crystal & case & theory & remark & isotropic hyperfine coupling constant A$_{iso}$ of the 91Zr nucleus with the most spin density, charge state +1 [MHz] \\
\hline
an O vacancy near the interface of amorphous ZrO2 on amorphous Al2O3 & 5.4 Å into the amorphous ZrO2 from interface 1, at a site bonded to 3 Zr & HSE & one site in one model; this method missed its lab check & -91.9 \\